PET-OMat-S (machine-learned potential) run on GaNi₃PbZn₃ (space group Amm2, #38) (remark: without LO-TO splitting) finished: highest Γ-point phonon frequency = 223 cm⁻¹
rev-vdW-DF2 run on In₂NP (space group P3̄m1, #164) finished: mean atomic volume = 17.0 Å3/atom
r2SCAN run on C₂HfSi (space group P3m1, #156), in the unit cell of GeSiC₂ finished: theoretical energy gap = 0.00 eV
PBEsol run on Al₃N₈V₃ (space group P6̄, #174), under uniaxial strain of +1.6% in the [11̄00] direction (remark: doubtful) finished: DOS within ~0.4 eV of E_F = 0.166 states/eV per atom